At the GGA-PBE level, Pb2MnHgO4 (space group P4/mmm, tetragonal) (at 7.5 gigapascals) shows a magnetic moment per atom of 0.00 μ_B/atom.

According to SevenNet-0 (machine-learned potential), LaNiHgSi (space group Cmmm, orthorhombic) has a Voigt–Reuss–Hill shear modulus of 27.19 GPa and a VRH-averaged elastic modulus E of 73.39 GPa.